TiSnPtS6 in R3 (+2% biaxial strain in the (0001) plane) was studied in r2SCAN+D3(BJ) (remark: doubtful: the cells may differ in a second way, such as a distortion that only some of them made, so their differences needn't come from the stated change), where its mean electron mass equals 1.23 m_e.

C4 Nb2 W1 Zr1 in C2/m, no. 12 was studied in DFT-PBEsol, where its volume equals 11.1 Å³/atom.

Within vdW-DF-cx, Pb3SnSe4 in C2/m (at 2 GPa) is found to have a volume of 28.0 Å³/atom.

Ag1 Zn5 in Cmmm, no. 65 was studied in DFT (r2SCAN), where its volume equals 14.6 Å³/atom.

ordered AlAs0.75Sb0.25 in R3m, no. 160 (-2% [0001] uniaxial strain) was studied in N12, where its volume equals 23.5 Å³/atom.

La3AuO6 in P2/m was studied in PBEsol0, where its calculated smallest direct gap equals 4.021 eV.

Within WC, Ba1 Mg4 Sr4 in I4/mmm, no. 139 (remark: doubtful: it includes the strain energy of another functional's geometry) is found to have an energy of formation of -0.03 eV/atom.

Within rev-vdW-DF2, SnSi6C3 in R3m is found to have a density of states within about 0.2 eV of the Fermi level of 0.193 states/eV per atom.

Cu2 Mg1 S1 Se3 Si1 in Cm, no. 8 was studied in DFT (r2SCAN), where its density equals 4.431 g/cm³, its mean distance to the nearest neighbour equals 2.278 Å, its lattice constant a equals 7.915 Å, its lattice constant b equals 7.932 Å, its lattice constant c equals 6.629 Å and its β of the conventional cell equals 126.1 °.

Ba2 Ga4 Hg3 Pd1 in P-4m2, no. 115 was studied in HSE12s, where its calculated band gap equals 0.00 eV.

Within DFT-PBEsol, KNbO3 in Amm2 (at 7.5 GPa) is found to have a mean electron mass of 0.41 m_e.

Within mBEEF, Cs1 Mg1 P1 in P4/nmm, no. 129 is found to have an energy of formation of -0.75 eV/atom.

Al1 Ga1 Nb2 O8 in Cm, no. 8 was studied in DFT (LDA) (remark: doubtful: it includes the strain energy of another functional's geometry), where its energy of formation equals -3.00 eV/atom.

Within PET-OMAD-S (machine-learned potential), Ag8 Ge1 in I4/mmm, no. 139 (remark: without LO-TO splitting) is found to have a top optical phonon of 155 cm-1.

ordered MoS0.5Se1.5 in P-1, no. 2 was studied in r2SCAN+rVV10, where its energy of formation equals -0.71 eV/atom.

Within HISS, Au5Zn3 in P4/mmm (at 10 GPa) is found to have a calculated band gap of 0.00 eV.

Ni7 Re1 in Fm-3m, no. 225 was studied in hybrid DFT (HSE06), where its calculated band gap equals 0.00 eV.

In4 La1 Rh2 Y1 in C2/m, no. 12 (at p = 1.5 GPa) was studied in SCAN, where its density of states within about 0.4 eV of the Fermi level equals 0.459 states/eV per atom.

Within DFT-PBEsol, Fe3 La1 O4 in Pm-3n, no. 223 (fixed LaAg3O4 cell) is found to have a net moment of 1.36 μB/atom.

Al5 Co1 Ni3 Pt1 in I4mm, no. 107 (+3% biaxial strain in (001), no Poisson relaxation) was studied in DFT (r2SCAN), where its mean distance to the nearest neighbour equals 2.514 Å, its shortest distance from Al to its first shell of neighbours equals 2.488 Å and its longest distance from Al to its first shell of neighbours equals 2.934 Å.

C20H10Cl8O4 in P-1, no. 2 was studied in r2SCAN+D3(BJ), where its hole mass (harmonic mean over directions) equals 2.610 m_e.

VTiNbS6 in R3 was studied in rev-vdW-DF2, where its density equals 3.890 g/cm³, its mean distance to the nearest neighbour equals 2.395 Å, its lattice constant a equals 5.743 Å, its lattice constant c equals 17.22 Å and its mean distance from the Ti site to its 6 nearest neighbours equals 2.418 Å.

TiNi6P in P4/mmm was studied in DFT-PBEsol, where its lowest optical phonon at the zone centre (negative if imaginary) equals 137.5 cm⁻¹.

Al1 Ge1 La1 Pt1 in Cmcm, no. 63 was studied in AM05, where its calculated band gap equals 0.00 eV.